DFT results

With r2SCAN, we obtain for Al in the Σ5 (001) twist grain boundary of FCC Ir (solute swapped for an Ir atom 1.2 Å from the plane of the boundary, one per 0.74 nm² of boundary area) (remark: this method missed its lab check) a segregation energy relative to a substitutional site in bulk Ir (negative = favorable segregation) of -0.20 eV.